DFT results

We ran DFT (r2SCAN) on Mo vacancy in MoSi2 (I4/mmm) (remark: not checked against measurements; a lower path may exist; uses lower magnetic states in which it wasn't relaxed; an unusually large prefactor, for which the harmonic approximation is untested) and found that its Vineyard attempt frequency along c is 9100 THz.
When the Pd adatom on PdSi(100) (MnP-type, Si-terminated) (ideal bulk-truncated surface) is calculated with DFT (r2SCAN) (remark: not checked against measurements; its lowest form is Pd on Si's site plus Si adatom; a lower form of the defect may exist; may not be converged with the cell's size; another, rearranged cut of this plane is lower; this ideal face wouldn't be stable in equilibrium), the Vineyard pre-exponential factor of the jump rate along [010] is 19 THz and the unstable-mode frequency at the saddle point, [010] hop (magnitude) is 2.0 THz.